Computed values

compound  system  theory  W spin population
[WOF(OH)2(H2O)2](aq)  spin-1/2, in a distorted octahedral environment  ωB97M-V/SMD//B3LYP-D4 with no outer waters  0.95